First-principles data

When an O atom (bonded to 2 Ga and 1 Zn; 2.93 Å from the defect) at interstitial H (charge -1; as H on metal; nearest metals Ga at 1.6 Å, Zn at 2.0 Å, Ga at 2.8 Å, In at 3.0 Å and Ga at 3.3 Å) in InGaZnO₄ in the amorphous state is calculated with LAK on r²SCAN geometries (remark: such values missed their lab check; a learned potential made the glass; usually not the lowest form at this charge; includes a lasting rearrangement of the glass; the sign means little, as η is near 1), the C_Q(¹⁷O) is -3.99 MHz.